{"formula": "NiMnTe4", "sg": "P2/m", "xc": "r2SCAN+rVV10", "Ni 3d electron count per atom (filled states)": 8.8, "band center ε_3d − EF of occupied Ni states [eV]": -2.53, "Mn 3d electron count per atom (filled states)": 5.5, "band center ε_3d − EF of occupied Mn states [eV]": -3.43, "Te 5s electron count per atom (filled states)": 1.9, "band center ε_5s − EF of occupied Te states [eV]": -11.58}
{"formula": "Li5AmO6", "sg": "C2/m", "xc": "r2SCAN", "Am 6d electron count per atom (filled states)": 1.7, "Am 6d-band center vs. VBM (occupied states) [eV]": -4.18, "Am 5f electron count per atom (filled states)": 5.8, "Am 5f-band center vs. VBM (occupied states) [eV]": -2.46, "O 2p electron count per atom (filled states)": 4.8, "O 2p-band center vs. VBM (occupied states) [eV]": -2.73}
{"formula": "Hf4Mn3Co", "sg": "P2/m", "xc": "r2SCAN", "Hf 5d electron count per atom (filled states)": 3.2, "band center ε_5d − EF of occupied Hf states [eV]": -2.05, "Mn 3d electron count per atom (filled states)": 5.7, "band center ε_3d − EF of occupied Mn states [eV]": -2.44, "Co 3d electron count per atom (filled states)": 7.8, "band center ε_3d − EF of occupied Co states [eV]": -2.35}
{"formula": "LiSbP4O12", "sg": "C2/c", "xc": "r2SCAN", "O 2p electron count per atom (filled states)": 5.0, "O 2p-band center vs. VBM (occupied states) [eV]": -3.52}
{"formula": "Zn2P2Se6", "sg": "C2/m", "xc": "r2SCAN+rVV10", "Zn 3d electron count per atom (filled states)": 10, "Zn 3d-band center vs. VBM (occupied states) [eV]": -6.66, "P 3p electron count per atom (filled states)": 3.0, "Se 4p electron count per atom (filled states)": 4.6, "Se 4p-band center vs. VBM (occupied states) [eV]": -2.75}
{"formula": "Rb3K2InBr6", "sg": "C2/m", "xc": "r2SCAN+rVV10", "In 5p electron count per atom (filled states)": 0.8, "Br 4p electron count per atom (filled states)": 5.7, "Br 4p-band center vs. VBM (occupied states) [eV]": -1.84}
{"formula": "Cs9Tl4O3", "sg": "I23", "xc": "r2SCAN", "Cs 5p electron count per atom (filled states)": 5.9, "band center ε_5p − EF of occupied Cs states [eV]": -9.79, "Tl 6s electron count per atom (filled states)": 1.5, "band center ε_6s − EF of occupied Tl states [eV]": -5.79, "Tl 6p electron count per atom (filled states)": 2.0, "band center ε_6p − EF of occupied Tl states [eV]": -1.67}
{"formula": "CuC4NH3I", "sg": "P-1", "xc": "r2SCAN+rVV10", "Cu 3d electron count per atom (filled states)": 9.8, "Cu 3d-band center vs. VBM (occupied states) [eV]": -1.29, "C 2p electron count per atom (filled states)": 2.4, "C 2p-band center vs. VBM (occupied states) [eV]": -6.27, "N 2p electron count per atom (filled states)": 3.3, "N 2p-band center vs. VBM (occupied states) [eV]": -5.87}
{"formula": "CsAgOsCl6", "sg": "C2", "xc": "r2SCAN+rVV10", "Cl 3p electron count per atom (filled states)": 5.4, "Cl 3p-band center vs. VBM (occupied states) [eV]": -3.45}
{"formula": "Y2Al", "sg": "P63/mmc", "xc": "r2SCAN", "Y 4d electron count per atom (filled states)": 2.0, "band center ε_4d − EF of occupied Y states [eV]": -1.41, "Al 3p electron count per atom (filled states)": 2.5, "band center ε_3p − EF of occupied Al states [eV]": -1.59}
{"formula": "Hf3Cu4Sn2", "sg": "P-62m", "xc": "r2SCAN", "Sn 5p electron count per atom (filled states)": 3.2, "band center ε_5p − EF of occupied Sn states [eV]": -3.48}
{"formula": "K2CeSi3O9", "sg": "P63/m", "xc": "r2SCAN", "K 3p electron count per atom (filled states)": 6.0, "K 3p-band center vs. VBM (occupied states) [eV]": -11.46, "Ce 5d electron count per atom (filled states)": 1.4, "Ce 5d-band center vs. VBM (occupied states) [eV]": -2.70, "Ce 4f electron count per atom (filled states)": 0.8, "Ce 4f-band center vs. VBM (occupied states) [eV]": -1.22}
{"formula": "Ca3Co4As4", "sg": "I-43m", "xc": "r2SCAN", "Co 3d electron count per atom (filled states)": 8.0, "band center ε_3d − EF of occupied Co states [eV]": -2.16, "As 4s electron count per atom (filled states)": 1.7, "band center ε_4s − EF of occupied As states [eV]": -11.98, "As 4p electron count per atom (filled states)": 4.2, "band center ε_4p − EF of occupied As states [eV]": -4.10}
{"formula": "Sr2CaPt", "sg": "Cmcm", "xc": "r2SCAN+rVV10", "Pt 5d electron count per atom (filled states)": 9.6, "band center ε_5d − EF of occupied Pt states [eV]": -3.03}
{"formula": "BaPd2InGa", "sg": "P4/nmm", "xc": "r2SCAN", "In 5p electron count per atom (filled states)": 2.2, "band center ε_5p − EF of occupied In states [eV]": -2.33, "Ga 4s electron count per atom (filled states)": 1.4, "band center ε_4s − EF of occupied Ga states [eV]": -6.18, "Ga 4p electron count per atom (filled states)": 2.1, "band center ε_4p − EF of occupied Ga states [eV]": -2.68}
{"formula": "HfZrCuZn", "sg": "P4mm", "xc": "r2SCAN", "Hf 5d electron count per atom (filled states)": 3.4, "band center ε_5d − EF of occupied Hf states [eV]": -2.13, "Zr 4d electron count per atom (filled states)": 3.4, "band center ε_4d − EF of occupied Zr states [eV]": -1.67, "Cu 3d electron count per atom (filled states)": 9.6, "band center ε_3d − EF of occupied Cu states [eV]": -3.39}
{"formula": "FeSO4·4H2O", "sg": "P21/c", "xc": "r2SCAN+U+rVV10", "O 2p electron count per atom (filled states)": 5.0, "O 2p-band center vs. VBM (occupied states) [eV]": -5.23}
{"formula": "Sr2PdCu4Sb3", "sg": "P-4m2", "xc": "r2SCAN", "Pd 4d electron count per atom (filled states)": 9.6, "band center ε_4d − EF of occupied Pd states [eV]": -2.51, "Cu 3d electron count per atom (filled states)": 9.8, "band center ε_3d − EF of occupied Cu states [eV]": -3.05, "Sb 5s electron count per atom (filled states)": 1.7, "band center ε_5s − EF of occupied Sb states [eV]": -9.81}
{"formula": "Pd2AuBi", "sg": "P4/mmm", "xc": "r2SCAN", "Bi 6p electron count per atom (filled states)": 3.0, "band center ε_6p − EF of occupied Bi states [eV]": -4.06}
{"formula": "BaSi2S5", "sg": "Fd-3m", "xc": "r2SCAN+rVV10", "Ba 5p electron count per atom (filled states)": 6.0, "Ba 5p-band center vs. VBM (occupied states) [eV]": -11.94, "Si 3p electron count per atom (filled states)": 2.2, "S 3p electron count per atom (filled states)": 4.8, "S 3p-band center vs. VBM (occupied states) [eV]": -2.03}
{"formula": "Ta2Ru5AlB2", "sg": "P4/mbm", "xc": "r2SCAN", "B 2p electron count per atom (filled states)": 2.4, "band center ε_2p − EF of occupied B states [eV]": -4.52}
{"formula": "LiRaRhF6", "sg": "P312", "xc": "r2SCAN", "Rh 4d electron count per atom (filled states)": 7.1, "Rh 4d-band center vs. VBM (occupied states) [eV]": -1.78, "F 2p electron count per atom (filled states)": 5.7, "F 2p-band center vs. VBM (occupied states) [eV]": -4.17}
{"formula": "Ba2BiUSe6", "sg": "P21/c", "xc": "r2SCAN+rVV10", "Ba 5p electron count per atom (filled states)": 6.0, "Ba 5p-band center vs. VBM (occupied states) [eV]": -12.46, "Bi 6s electron count per atom (filled states)": 1.9, "Bi 6s-band center vs. VBM (occupied states) [eV]": -10.36, "Bi 6p electron count per atom (filled states)": 2.3, "U 6d electron count per atom (filled states)": 2.7}
{"formula": "Ba2Ag3AuSb4", "sg": "P-4m2", "xc": "r2SCAN+rVV10", "Ba 5p electron count per atom (filled states)": 6.0, "band center ε_5p − EF of occupied Ba states [eV]": -13.79, "Ag 4d electron count per atom (filled states)": 9.8, "band center ε_4d − EF of occupied Ag states [eV]": -5.08, "Au 5d electron count per atom (filled states)": 9.8, "band center ε_5d − EF of occupied Au states [eV]": -4.52}